tetragonal In5PdZr [P4/mmm], platinum-on-palladium substitution, substituted fraction x = 1/4 / HSE06 / energy of substitution -0.1 eV
double perovskite GeLa2MgO6, silicon-on-germanium substitution, substituted fraction x = 1/4 / PBEsol / energy of substitution -3.1 eV
Ti2TaPt3 [Imma], Nb substituting for Ti (next to 8 Pt, 2 Ta and 2 Ti), 1 in 12 / PBEsol / energy of substitution 0.5 eV
cubic IrMgNiSc [F-43m], iron-on-iridium substitution, substituted fraction x = 1/8 / HSE06 (remark: doubtful: it includes the strain energy of another functional's geometry) / energy of substitution 3.4 eV
CGaNb2 MAX phase [P63/mmc], aluminum-on-gallium substitution, substituted fraction x = 1/8 / vdW-DF-cx (remark: doubtful: it includes the strain energy of another functional's geometry) / energy of substitution 0.1 eV
cubic CNb, manganese-on-niobium substitution, substituted fraction x = 1/16 / HSE06 (remark: doubtful) / energy of substitution 3.0 eV
triclinic SSc4Te5 [P-1], selenium-on-tellurium substitution (site 1 of 3), substituted fraction x = 1/15 / r²SCAN / energy of substitution -0.7 eV
tetragonal BiO2Y2 [I4/mmm], zirconium-on-bismuth substitution, substituted fraction x = 1/5 / PBEsol / energy of substitution 2.9 eV
rhombohedral CoFe4Ga2 [R-3m], manganese-on-iron substitution (next to 3 Co, 7 Fe and 4 Ga), substituted fraction x = 1/16 / PBEsol (remark: doubtful) / energy of substitution 0.2 eV
trigonal Cd2STe [P3m1], antimony-on-sulfur substitution (site 2 of 3), substituted fraction x = 1/9 / WC (remark: doubtful: it includes the strain energy of another functional's geometry) / energy of substitution 1.9 eV
Ni4ZnO8 [R-3m], Co substituting for Ni (site 1 of 2), 1 in 8 / PBEsol (remark: not the ground state; doubtful) / energy of substitution -0.5 eV
wolframite-type MgO4W, selenium-on-tungsten substitution, substituted fraction x = 1/8 / PBEsol / energy of substitution 7.0 eV
orthorhombic AuPd4W [Pmmm], nickel-on-palladium substitution (next to 4 Au, 7 Pd and 1 W), substituted fraction x = 1/24 / r²SCAN / energy of substitution 0.5 eV
tetragonal InMg2NbRh4 [P4/mmm], platinum-on-rhodium substitution, substituted fraction x = 1/16 / r²SCAN / energy of substitution 0.0 eV
orthorhombic GaMg6Zn [Fmmm], indium-on-magnesium substitution (next to 2 Ga, 8 Mg and 2 Zn), substituted fraction x = 1/24 / optB88-vdW (remark: doubtful: it includes the strain energy of another functional's geometry) / energy of substitution 0.0 eV
cubic NZr4 [Pm-3m], sulfur-on-nitrogen substitution, substituted fraction x = 1/8 / PBEsol (remark: doubtful) / energy of substitution 0.7 eV
tetragonal HfMgPt2Sr [I-4m2], gold-on-platinum substitution, substituted fraction x = 1/10 / PBEsol / energy of substitution 0.9 eV
orthorhombic CuGa8Mg2 [Cmmm], tin-on-gallium substitution (site 2 of 3), substituted fraction x = 1/24 / HSE06 / energy of substitution 0.3 eV
tetragonal AgIr3Sn4Sr2 [P-4m2], copper-on-silver substitution, substituted fraction x = 1/4 / BEEF-vdW (remark: doubtful: it includes the strain energy of another functional's geometry) / energy of substitution -0.2 eV
tetragonal CoIr9Ru2 [P4/mmm], gallium-on-cobalt substitution, substituted fraction x = 1/4 / SevenNet-l3i5 (machine-learned potential) / energy of substitution -0.4 eV
monoclinic BiO3Sr [C2/c], tin-on-bismuth substitution (site 2 of 2), substituted fraction x = 1/8 / AM05 (remark: doubtful: it includes the strain energy of another functional's geometry) / energy of substitution -1.5 eV
tetragonal CrKNa2O4 [I-42m], rubidium-on-potassium substitution, substituted fraction x = 1/4 / PBEsol / energy of substitution 0.1 eV
A15 Mo3Pt, gold-on-platinum substitution, substituted fraction x = 1/8 / MACE-MPA-0 (machine-learned potential) / energy of substitution 1.2 eV
tetragonal Al2NiO4 [I41/amd], palladium-on-aluminum substitution, substituted fraction x = 1/8 / TM (remark: doubtful: it includes the strain energy of another functional's geometry) / energy of substitution 6.1 eV